Calculated properties

aqueous cleavage of the Ti-N bond of Ti(OOH)(OH)2-NHTi(OH)3 (a cluster model of titanium nitride in peroxide) by HCl, extra explicit H2O: 3, etchant: 1 mol/L, preassociated, pathway: metal binds incoming ligand first / ωB97M-V/SMD//B3LYP-D4 (remark: this method missed its lab check; the change with temperature is unreliable; the metal has fewer neighbors than in many solids, so may react far more easily than its film; the metal may hold too few waters; ωB97M-V's barriers on metals are below measured ones; forms with a further bridge, which can be much lower, were left out) / effective activation Gibbs energy at 80 °C (maximum rise above the lowest preceding minimum, reactants included) 38.5 kJ/mol / log10 of the pseudo-first-order Eyring rate constant per bond in s⁻¹ at 80 °C and 1 mol/L preassociated etchant 7.2
gas-phase reaction MoCpH(CO)3 + NH3 → MoCp(NH2)(CO)3 + H2 / ωB97M-V//PBE0-D3(BJ) (remark: not checked against measurements) / reaction enthalpy at 298 K 92.0 kJ/mol / Δ_rG (298 K, 1 bar) 104 kJ/mol / Δ_rG (500 K, 1 bar) 112 kJ/mol / Δ_rG (700 K, 1 bar) 118 kJ/mol
reaction Ti(C2H4)CpCl2* → TiCpCl2* + C2H4* on Al-terminated γ-TiAl(110) / harmonic transition-state theory on RPBE//rev-vdW-DF2 (remark: may include the slab's own magnetism) / log10 of the reverse rate coefficient in s⁻¹ per surface site at 300 °C, for unit coverages of the reacting species 7.4
Cu2O(100) with 5.6 bridging OH per nm² (a model of copper's native oxide), reaction [C2H3O2]* + MoCl5 → Cl* + [C2H3O2]MoCl4* at a full inhibitor layer of acetic acid (bound by AcOH + OH* → C2H3O2* + H2O; 5.6 per nm²), less one molecule per cell,, 1.43 nm² cell / optB88-vdW//r2SCAN+rVV10 (remark: not checked against measurements; in the adsorbed product the ligand only bridges to the surface) / reaction energy before product desorption, relative to the separated reactants -1.34 eV
a-Al2O3-coated a-In3GaZn2O8, O atom (bonded to 1 H at 1.00 Å, 1 Zn at 2.11 Å and 2 In at 2.17 to 2.21 Å; bonded to the added H; 7.3 Å into the amorphous In3GaZn2O8 from the interface) at an O vacancy with added 2 H (charge +2; 6.0 Å into the amorphous In3GaZn2O8 from the interface) in a stack / r2SCAN ΔSCF on HSE06 geometries (remark: atoms' shifts narrowly missed their lab check; one small model of the interface; includes a wider rearrangement of the stack; the passivant doesn't stay bonded at the defect) / O 1s binding energy shift with respect to the same atom without the defect 2.77 eV
bare (0001)-oriented cobalt surface, surface Co atom (bonded to 9 Co, and to F of the adsorbate; 0.1 Å above the adsorbate-free surface's top heavy atom; one of 3 alike) beside intact adsorbed MoF6, 1.19 nm⁻² coverage / r2SCAN on r2SCAN+rVV10 geometries (remark: at best metastable, as a reacted form is lower) / Co Bader charge (ground state) 0.19 e / Q_Bader of Co (final state, incl. core-hole charge) 0.06 e / Co local magnetic moment (spin part, ground state) 1.88 μ_B / Co local magnetic moment (spin part, with core hole) 0.57 μ_B
tetragonal (P42/nmc) Hf0.5Zr0.5O2:In with In at a cation-site fraction of 18.8% and compensating V_O at an O-site fraction of 4.69%, relaxed lattice parameters and positions (zero stress), one Hf13Zr13In6O61 SQS, no configurational averaging / r2SCAN+rVV10 (remark: not checked against measurements; the tetragonal cell is distorted, and is tetragonal only on average; nearer to cubic than to tetragonal) / smallest pseudocubic lattice constant 5.103 Å / intermediate pseudocubic lattice parameter 5.103 Å / longest edge of the pseudocubic cell 5.122 Å
SiHBr⁻ + Cl dissociation channel of electron attachment to an isolated SiHClBr molecule / ωB97M-V//ωB97X-D3(BJ) (remark: not checked against measurements) / thermochemical onset at 0 K 2.04 eV